Calculated properties

## SiMe2Cl2 adsorbed on hydroxylated α-Al2O3(0001), with 15.3 bridging OH per nm², coverage 0.73 per nm², intact
rev-vdW-DF2//r2SCAN+rVV10 results
remark: not checked against measurements
adsorption energy, negative when adsorption is favourable: -0.49 eV

## bare W(110), reaction [C5H7O2]* + MoCl5 → Cl* + [C5H7O2]MoCl4* at a full inhibitor layer of acetylacetone (enol) (bound by Hacac → C5H7O2* + ½ H2; 2.7 per nm²), 1.48 nm² cell, gas at 10 Pa
transition-state theory on rev-vdW-DF2//r2SCAN+rVV10 results
remark: not checked against measurements; a lower path may exist; from a constrained structure, not a true saddle; the top may be a constrained point on the way into the layer; with estimated vibrations
activation energy for reaction out of the adsorbed state from the Arrhenius equation at 400 °C: 0.84 eV
log10 k_fwd (k_fwd in s⁻¹, adsorbed reactant) at 400 °C: 7.3
log10 of the forward turnover frequency in s⁻¹ at 400 °C, neglecting the reverse reaction: 0.9

## bare Cu(111), reaction HfCp(NMe2)3 → C11H22HfN3* + H* (by C-H scission; HfCp(NMe2)3 = (cyclopentadienyl)tris(dimethylamido)hafnium) at a full inhibitor layer of methanethiol (bound by MeSH → CH3S* + ½ H2; 6.1 per nm²), less one molecule per cell,, 1.48 nm² cell, gas at 10 Pa
transition-state theory on optB88-vdW//r2SCAN+rVV10 results
remark: not checked against measurements; a product has no bond to the surface, and might desorb; an unconfirmed saddle; assumes that the H is carried off; the inhibitors move aside, over an unknown barrier; with estimated vibrations
base-10 logarithm of the per-site net rate in s⁻¹ at 150 °C, assuming no competing reactions: -1.4
base-10 logarithm of the per-site net rate in s⁻¹ at 250 °C, assuming no competing reactions: -1.7
base-10 logarithm of the per-site net rate in s⁻¹ at 350 °C, assuming no competing reactions: -1.8

## Si(100)-(2×1), with one Cl on each dimer atom, then modified (Cl replaced by F: 5.1 per nm²), recoil ejection of SiF from the surface, kick along the outward normal to the group SiF as a whole, which has 3 Si-Si bonds to the surface and whose Si lies 1.93 Å below the highest atom, 1.18 nm² cell at 0 K, one trajectory after a recoil of 8.482 eV
r2SCAN molecular dynamics results
SiF kinetic energy perpendicular to the surface at 9 fs: 7.47 eV
SiF kinetic energy perpendicular to the surface at 18.85 fs: 5.33 eV
SiF kinetic energy perpendicular to the surface at 30.7 fs: 3.38 eV
SiF kinetic energy perpendicular to the surface at 45.44 fs: 2.54 eV
SiF kinetic energy perpendicular to the surface at 61.2 fs: 2.05 eV
SiF kinetic energy perpendicular to the surface at 80.99 fs: 1.50 eV

## bare m-ZrO2(-111) with adsorbed SF6, coverage 0.75 per nm², intact
ωB97M-V//r2SCAN+rVV10 results
remark: not checked against measurements
adsorption energy, negative when adsorption is favourable: -0.43 eV

## exchange reaction PtCl2(CO)2(g) + Al(CH3)3(g) → Pt(CH3)Cl(CO)2(g) + Al(CH3)2Cl(g)
ωB97X-D3(BJ) results
r_Pt–C (new bond in product 1): 2.07 Å
Mayer bond order of the new Pt-C bond in the first product: 0.87
q_Hirshfeld(Pt) in product 1: 0.30 e
length of the new aluminum–chlorine bond in the second reaction product: 2.11 Å
Mayer bond index for the Al-Cl bond formed in the second product: 1.14
Hirshfeld atomic charge of Al in the second reaction product: 0.58 e

## CuAu-type InGaAs2, V_Ga-V_As pair, In and Ga in alternate (001) planes (the real alloy is mostly random), charge 0
r²SCAN results
⟨q_Bader⟩ over 2 As atoms at 4.3 Å from the defect centre: -0.69 e
⟨q_Bader⟩ over 2 Ga atoms at 4.3 Å from the defect centre: 0.64 e
⟨q_Bader⟩ over 2 In atoms at 5.1 Å from the defect centre: 0.69 e
Bader charge of one Ga atom 5.2 Å from the defect center: 0.65 e
Bader charge of one As atom 5.4 Å from the defect center: -0.69 e

## Ca-doped polar orthorhombic ZrO2 (Pca2₁) with Ca on 3.12% of cation sites and charge-compensating vacancies on 1.56% of O sites, clamped to the polar phase's (001) plane at -3% biaxial strain, in its own lowest orientation, one quasi-random Zr31CaO63 cell
r²SCAN results
remark: not checked against measurements
shortest edge length of the pseudo-cubic unit cell: 4.924 Å
second-longest pseudocubic lattice parameter: 5.129 Å
length of the longest pseudocubic cell edge: 5.349 Å

## LaPd2Ga3 [P6/mmm], r2SCAN structure
HSE results
resistivity–mean free path product for transport along a, constant-λ approximation: 11.1 ×10⁻¹⁶ Ω m²
ρ₀λ product along c (constant mean free path approximation): 16.8 ×10⁻¹⁶ Ω m²
resistivity × mean free path (constant MFP, based on direction-averaged conductivity): 12.5 ×10⁻¹⁶ Ω m²

## sinoite (Si2N2O), V_Si-V_O pair, charge 0, spin 1, about C1 symmetry, nucleus: N with 2 Si at 1.69 Å, with the most spin
HSE results
remark: the ground state is unsure
a_iso(¹⁴N): 23.2 MHz
¹⁴N anisotropic hyperfine constant b (A∥ = a + 2b): 18.2 MHz
e²Qq/h (¹⁴N): 5.24 MHz
ηQ: 0.62
site spin magnetisation (Voronoi-cell integration): 0.782 electrons
PAW-sphere s spin population of the atom: 0.026 electrons

## the reaction Mo(CH2CHCH2)Cp(CO)2(g) + 9 H2O2(g) → Mo(s) + 10 CO2(g) + 14 H2(g)
rev-vdW-DF2 results
remark: this method missed its lab check, putting depositions too far uphill
E_elec(products) − E_elec(reactants): -23.63 eV
reaction free energy ΔG(T = 200 °C, pi = 1 bar for each gas): -33.96 eV
reaction free energy ΔG(T = 300 °C, pi = 1 bar for each gas): -35.58 eV
reaction free energy ΔG(T = 400 °C, pi = 1 bar for each gas): -37.20 eV

## gas-phase reaction Ir(MeCp)(chd) → Ir(chd) + MeCp, chd: 1,3-cyclohexadiene
rev-vdW-DF2//PBE0-D3(BJ) results
remark: not checked against measurements
molar reaction enthalpy at 298 K: 485.6 kJ/mol

## gallium phosphide GaP, point defect Au_Ga, net spin 1 μB at charge -1 and 0 μB at charge -2
HISS results
remark: such values missed their lab check
vertical photoluminescence energy for electron capture at charge -1: 1.20 eV
vertical electron photoionization energy of the defect in charge state -2: 1.53 eV
vertical photoluminescence energy for hole capture at charge -2: 1.02 eV
vertical optical ionization energy, hole to the valence band, initial charge state -1: 1.34 eV

## amorphous InGaZnO4 bearing 6.9 OH groups per square nanometer, surface O atom (bonded to 3 Ga; 2.6 Å below the adsorbate-free surface's top heavy atom) beside intact adsorbed AlMe2Cl, coverage 0.86 per nm²
r2SCAN ΔSCF on r2SCAN+rVV10 geometries results
remark: its lab check passed, but had no case like this; one small patch, and a learned potential made the glass; the surface is metastable, as it has a lower form; a bond of the surface opens
O 1s core ionization energy (relative to the vacuum level of the surface with no adsorbate, calibrated using one experimental peak): 535.01 eV
ΔEB(O 1s) relative to the substrate line: 0.47 eV
O 1s initial-state shift vs. the substrate line: 0.01 eV
final-state (screening) contribution to the O 1s binding energy shift from the substrate line: 0.46 eV

## wurtzite AlN alloyed with B at 8.33% of the cation sites, (0001) film at -2% biaxial strain, one quasi-random Al44B4N48 cell
LDA results
remark: not checked against measurements
c-axis longitudinal acoustic velocity with piezoelectric stiffening: 11.51 km s⁻¹

## gaseous tetrakis(ethylmethylamido)hafnium (Hf(NEtMe)4), C atom (bonded to 2 H, N and C; one of 4 alike), isolated molecule
HSE06 ΔSCF on r2SCAN+rVV10 geometries results
remark: its lab check passed, but lacked some of these elements
C 1s CEBE (vs. vacuum, calibrated to one measured line): 290.86 eV
C 1s BE shift from C with 4 bonded H neighbors in CH4 vapor: 0.02 eV

## In-Ga-Zn oxide (amorphous, 2:1:1 metal atomic ratio), O atom (bonded to 1 In, 1 Ga and 2 Zn at 1.83 to 2.22 Å), defect-free, quenched sample 7
HSE06 on r2SCAN geometries results
remark: such values missed their lab check; a learned potential made the glass
C_Q (e²qQ/h) of ¹⁷O: 2.19 MHz

## bare Rh(111) surface, N atom (bonded to 3 F, and to Rh of the surface) of intact adsorbed NF3, coverage 1.01 per nm²
r2SCAN ΔSCF on r2SCAN+rVV10 geometries results
remark: its lab check passed, but had no case like this; at best metastable, as a reacted form is lower
nitrogen 1s electron binding energy below the Fermi level after calibration against a single experimental peak: 404.71 eV

## In-Ga-Zn oxide (amorphous, 3:1:2 metal atomic ratio), Zn atom (bonded to 4 O; 3.96 Å from the defect) at an O vacancy holding one H (charge -1; as H on metal; the missing O was bonded to 2 In and 2 Zn; nearest metals In at 1.3 Å, In at 1.7 Å, In at 2.8 Å, Zn at 3.8 Å and Ga at 3.8 Å)
HSE06 on r2SCAN geometries results
remark: such values missed their lab check; a learned potential made the glass; metals trap two of the electrons, and in HSE06 such forms are almost never as stable as charge +1
C_Q(⁶⁷Zn): 30.7 MHz

## H interstitial in amorphous In-Zn-O (In:Zn = 1:2), 156-atom sample no. 6
DD-PBE0 results
remark: a learned potential made the glass; not checked against measurements
position of the (+1/-1) defect level below the bottom of the conduction band (energetically most favourable site for each charge, hydride centres only at -1): -0.64 eV
thermodynamic (+1/-1) level measured downwards from the conduction band minimum, with the site optimized separately for each charge state: -0.59 eV

## single Cu adatom on clean InP(110)
transition-state theory on PBEsol with r2SCAN+rVV10's prefactor results
remark: the same calculation in r2SCAN+rVV10 missed its lab check on barriers; the prefactor is assumed, and may be tenfold off
Γ_hop per path in the easiest direction at 25 °C: 1.6e+06 s⁻¹
Γ_hop per path in the easiest direction at 100 °C: 2.7e+07 s⁻¹
Γ_hop per path in the easiest direction at 250 °C: 6.5e+08 s⁻¹
Γ_hop per path in the easiest direction at 400 °C: 3.8e+09 s⁻¹

## dissociative splitting of P2(ads) to 2 P(ads) over Si-terminated CoSi2 (111)
harmonic transition-state theory on r2SCAN+rVV10//rev-vdW-DF2 results
remark: the same calculation in rev-vdW-DF2 missed its lab check on barriers; the saddle has no imaginary mode on a rigid slab
log10(kf/s⁻¹) at 200 °C: 7.3
log10(kf/s⁻¹) at 300 °C: 8.2
log10(kf/s⁻¹) at 400 °C: 8.9
log10 kb (s⁻¹ per site, unit coverages) at 300 °C: 11.4

## amorphous oxide of In and Zn in the atomic ratio 1:5, O atom (bonded to 1 In and 3 Zn; 3.27 Å from the defect) at an O vacancy (charge +2; the missing O was bonded to 4 Zn; nearest metals Zn at 2.1 Å, Zn at 2.5 Å, Zn at 2.6 Å, Zn at 2.7 Å and Zn at 3.7 Å)
r²SCAN results
remark: such values missed their lab check; a learned potential made the glass; includes a lasting rearrangement of the glass
C_Q (e²qQ/h) of ¹⁷O: 3.35 MHz
asymmetry parameter η of the electric field gradient tensor: 0.53

## gas-phase reaction BiMe3 + HF → BiMe2F + CH4
PBE0-D3(BJ) results
remark: not checked against measurements
enthalpy change of the reaction at 298 K: -75.5 kJ/mol
ΔS_rxn at 298 K and 1 bar: 6 J/(mol K)

## the transition state of the gas-phase ligand exchange MoF6 + AlCl3 → MoClF5 + AlCl2F, singlet path, step 1 of 2
ωB97X-V results
d(Al–F) for the bond formed by the reaction: 1.88 Å
Mayer bond order of the Al–F bond formed in the reaction: 0.44

## acetone adsorbed on Ru(0001), with a quarter layer of O in hcp hollows (2×2), coverage 0.99 per nm², intact
r2SCAN+rVV10 results
surface distortion energy: 0.04 eV
ΔE_def of the adsorbate: 0.08 eV
adsorbate-surface interaction energy E_int at the adsorbed geometry: -1.38 eV
adsorption energy contribution from nonlocal vdW correlation: -0.37 eV

## Co-doped polar orthorhombic ZrO2 (Pca2₁) with Co on 3.12% of cation sites and charge-compensating vacancies on 1.56% of O sites, stress-free, one quasi-random Zr31CoO63 cell, uniform polarization reversal with the polar and spacer layers swapping roles
r²SCAN results
remark: the same calculation in r2SCAN+rVV10 missed its lab check; real films switch at far lower fields
intrinsic coercive field from the maximum slope of the switching path, forward: 8.6 MV/cm
backward intrinsic coercive field (maximum-slope estimate from the switching path): 6.6 MV/cm

## gas-phase ion-pair formation e⁻ + InMe(AsH3) → In(AsH3)⁺ + CH3⁻ + e⁻
CCSD(T)//ωB97X-D3(BJ) results
remark: not checked against measurements
0 K thermochemical threshold energy: 7.47 eV

## gas-phase reaction InH2I → InH + HI
ωB97M-V//PBE0-D3(BJ) results
remark: not checked against measurements
HTS − H_reactants at 298 K, single step: 183.9 kJ/mol
one-step activation free energy at 298 K and 1 bar: 182 kJ/mol
one-step activation free energy at 500 K and 1 bar: 181 kJ/mol
one-step activation free energy at 700 K and 1 bar: 180 kJ/mol

## monoclinic niobium selenide NbSe3 [P21/m], r2SCAN structure, axes b < a < c
HSE results
remark: without dispersion, so weakly bound layers or chains may lie too far apart
average Fermi velocity: 5.04 ×10⁵ m/s

## aqueous conversion of [Fe(C2H6O7P2)(H2O)5]⁺ (octahedral, sextet, ligand bound by 1 phosphoryl O, protonated at alcohol O and phosphoryl O ×2) to [Fe(C2H6O7P2)(H2O)4]⁺ (octahedral, sextet, ligand bound by 2 phosphoryl O, protonated at alcohol O and phosphoryl O ×2), balanced by liquid water; ligand, in any protonation state: 1-hydroxyethane-1,1-diphosphonate
ωB97M-V/SMD//B3LYP-D4 with 12 explicit outer waters and a learned potential's vibrations results
remark: not checked against measurements; unsure by about 10 kJ/mol
standard Gibbs energy change at 25 °C: 16.0 kJ/mol

## amorphous Ga-Zn oxide (Ga:Zn = 5:1), O atom (neighbours Ga at 1.89 Å (which has 5 O), Ga at 1.91 Å (3 O), Ga at 2.02 Å (5 O), Zn at 2.39 Å (5 O); 2.32 Å from the defect) at an O vacancy (charge +1; the missing O was bonded to 3 Ga; nearest metals Ga at 1.6 Å, Ga at 2.7 Å, Ga at 2.8 Å, Ga at 3.1 Å and Ga at 3.4 Å)
LAK on r2SCAN geometries results
remark: not checked against measurements; a learned potential made the glass; this form is never the stable one in HSE06
isotropic ¹⁷O hyperfine constant a_iso: -67.6 MHz
¹⁷O hyperfine tensor eigenvalue closest to zero: -57.2 MHz
intermediate-magnitude principal value of the ¹⁷O hyperfine tensor: -57.8 MHz
principal ¹⁷O HFCC (largest in magnitude): -87.7 MHz